Simulation summary

formula  symmetry  system  functional  result
KTi4N5  R-3m  -  DFT-r2SCAN  mass per unit volume 4.62 g/cm3; crystal binding energy relative to isolated atoms 5.97 eV per atom; total DOS at the Fermi energy 0.22 per eV per atom
intermetallic La5CuBi3  P6_3/mcm  -  DFT-PBEsol  mass per unit volume 8.52 g/cm3; decomposition energy ΔEd (compound minus competing phases) 6 meV/atom; total DOS at the Fermi energy 1.23 per eV per atom
GeVO5P  P-1  -  r2SCAN+U  calculated VBM–CBM gap 1.53 eV
titanium oxide (Ti5O2)  C2/c  neutral missing oxygen atom  r2SCAN with the RPA's correction  RPA-corrected E_vac (most electronegative element) 5.56 eV